Computed values

crystal	space group	functional	result
tetragonal HfGeTe	P4/nmm, tetragonal	r²SCAN+rVV10	field gradient Vzz (Hf) 4.44 ×10²¹ V/m²; field gradient's asymmetry (Hf) 0.00; quadrupole coupling size (Hf) 362 MHz; highest NQR line (Hf) 77.5 MHz; field gradient Vzz (Ge) -16.5 ×10²¹ V/m²; field gradient's asymmetry (Ge) 0.00
tetragonal iron silicide (Fe4Si)	I4/m, tetragonal	r2SCAN meta-GGA	field gradient Vzz (Fe) -2.02 ×10²¹ V/m²; field gradient's asymmetry (Fe) 0.81; field gradient Vzz (Si) 0.73 ×10²¹ V/m²; field gradient's asymmetry (Si) 0.00
CaNi4Al8	I4/mmm	r2SCAN meta-GGA	field gradient Vzz (Ca) 0.74 ×10²¹ V/m²; field gradient's asymmetry (Ca) 0.00; quadrupole coupling size (Ca) 0.731 MHz; highest NQR line (Ca) 0.157 MHz; field gradient Vzz (Ni) -2.65 ×10²¹ V/m²; field gradient's asymmetry (Ni) 0.47
orthorhombic distrontium silicide	Pnma, orthorhombic	r2SCAN meta-GGA	field gradient Vzz (Si) 0.37 ×10²¹ V/m²; field gradient's asymmetry (Si) 0.26
trigonal calcium protactinium nickel phosphide (CaPaNi2P2)	P-3m1, trigonal	r2SCAN meta-GGA	field gradient Vzz (Ca) -0.99 ×10²¹ V/m²; field gradient's asymmetry (Ca) 0.00; quadrupole coupling size (Ca) 0.977 MHz; highest NQR line (Ca) 0.209 MHz; field gradient Vzz (Ni) 6.12 ×10²¹ V/m²; field gradient's asymmetry (Ni) 0.00
Tl2SrI8	C2/m	r²SCAN+rVV10	field gradient Vzz (Tl) -11.6 ×10²¹ V/m²; field gradient's asymmetry (Tl) 0.40; field gradient Vzz (Sr) -0.76 ×10²¹ V/m²; field gradient's asymmetry (Sr) 0.77; quadrupole coupling size (Sr) 5.62 MHz; highest NQR line (Sr) 0.891 MHz
tetragonal intermetallic V4WMn3	P4/mmm, tetragonal	r2SCAN meta-GGA	field gradient Vzz (W) 16.5 ×10²¹ V/m²; field gradient's asymmetry (W) 0.00
Rb2PtTe2	Immm	r²SCAN+rVV10	field gradient Vzz (Rb) 3.32 ×10²¹ V/m²; field gradient's asymmetry (Rb) 0.68; quadrupole coupling size (Rb) 10.7 MHz; highest NQR line (Rb) 5.75 MHz; field gradient Vzz (Te) -33.4 ×10²¹ V/m²; field gradient's asymmetry (Te) 0.30
tetragonal intermetallic Sr2PtAu	P4/mmm, tetragonal	r2SCAN meta-GGA	field gradient Vzz (Sr) 0.10 ×10²¹ V/m²; field gradient's asymmetry (Sr) 0.00; quadrupole coupling size (Sr) 0.712 MHz; highest NQR line (Sr) 0.119 MHz
Na2TlCdF8	Pmmm	r2SCAN meta-GGA	field gradient Vzz (Cd) -2.71 ×10²¹ V/m²; field gradient's asymmetry (Cd) 0.77
cubic silver platinum oxide (Ag2Pt2O7)	Fd-3m, cubic	r2SCAN meta-GGA	field gradient Vzz (Ag) 12.7 ×10²¹ V/m²; field gradient's asymmetry (Ag) 0.00
Pd5Pt4Al4	I4/m	r2SCAN meta-GGA	field gradient Vzz (Al) 1.42 ×10²¹ V/m²; field gradient's asymmetry (Al) 0.27; quadrupole coupling size (Al) 5.03 MHz; highest NQR line (Al) 1.49 MHz
monoclinic intermetallic Y2Sc2Rh	C2/c, monoclinic	r2SCAN meta-GGA	field gradient Vzz (Rh) 9.21 ×10²¹ V/m²; field gradient's asymmetry (Rh) 0.47
rhombohedral thallium indium oxide (TlInO3)	R-3, rhombohedral	r2SCAN meta-GGA	field gradient Vzz (Tl) 14.1 ×10²¹ V/m²; field gradient's asymmetry (Tl) 0.00; field gradient Vzz (In) 4.22 ×10²¹ V/m²; field gradient's asymmetry (In) 0.00; quadrupole coupling size (In) 78.7 MHz; highest NQR line (In) 13.1 MHz
rhombohedral calcium tantalum tungsten oxide (Ca2TaWO6)	R3, rhombohedral	r²SCAN+U	field gradient Vzz (Ta) 2.88 ×10²¹ V/m²; field gradient's asymmetry (Ta) 0.00; quadrupole coupling size (Ta) 221 MHz; highest NQR line (Ta) 47.4 MHz; field gradient Vzz (W) 4.50 ×10²¹ V/m²; field gradient's asymmetry (W) 0.00
Au2SnTe3	C2/m	r²SCAN+rVV10	field gradient Vzz (Sn) -11.3 ×10²¹ V/m²; field gradient's asymmetry (Sn) 0.36
orthorhombic lead nickel palladium oxide (PbNiPdO4)	Imma, orthorhombic	r²SCAN+U	field gradient Vzz (Pb) 13.2 ×10²¹ V/m²; field gradient's asymmetry (Pb) 0.01; field gradient Vzz (Ni) -1.41 ×10²¹ V/m²; field gradient's asymmetry (Ni) 0.10; quadrupole coupling size (Ni) 5.53 MHz; highest NQR line (Ni) 2.77 MHz
tetragonal sodium lead rhodium fluoride (NaPbRhF6)	P42nm, tetragonal	r2SCAN meta-GGA	field gradient Vzz (Rh) 2.20 ×10²¹ V/m²; field gradient's asymmetry (Rh) 0.09
orthorhombic rubidium cadmium aluminum fluoride (RbCdAlF6)	Imma, orthorhombic	r2SCAN meta-GGA	field gradient Vzz (Rb) 1.20 ×10²¹ V/m²; field gradient's asymmetry (Rb) 0.11; quadrupole coupling size (Rb) 3.87 MHz; highest NQR line (Rb) 1.94 MHz; field gradient Vzz (Cd) 10.2 ×10²¹ V/m²; field gradient's asymmetry (Cd) 0.66
CeNbO4Cl	C2/m	r2SCAN meta-GGA	field gradient Vzz (Cl) 4.14 ×10²¹ V/m²; field gradient's asymmetry (Cl) 0.67; quadrupole coupling size (Cl) 8.19 MHz; highest NQR line (Cl) 4.39 MHz
rhombohedral intermetallic Sr2Ag16In	R3m, rhombohedral	r2SCAN meta-GGA	field gradient Vzz (In) -2.34 ×10²¹ V/m²; field gradient's asymmetry (In) 0.00; quadrupole coupling size (In) 43.6 MHz; highest NQR line (In) 7.27 MHz
tetragonal thulium iron germanide (TmFe2Ge2)	I4/mmm, tetragonal	r2SCAN meta-GGA	field gradient Vzz (Fe) 0.01 ×10²¹ V/m²; field gradient Vzz (Ge) 5.93 ×10²¹ V/m²; field gradient's asymmetry (Ge) 0.00; quadrupole coupling size (Ge) 28.1 MHz; highest NQR line (Ge) 4.69 MHz
orthorhombic intermetallic LaCo5Ga7	Imm2, orthorhombic	r2SCAN meta-GGA	field gradient Vzz (La) 7.31 ×10²¹ V/m²; field gradient's asymmetry (La) 0.36; quadrupole coupling size (La) 36.4 MHz; highest NQR line (La) 7.70 MHz
ludlamite Fe3(PO4)2·4H2O	-	r²SCAN+U	field gradient Vzz (P) -0.68 ×10²¹ V/m²; field gradient's asymmetry (P) 0.63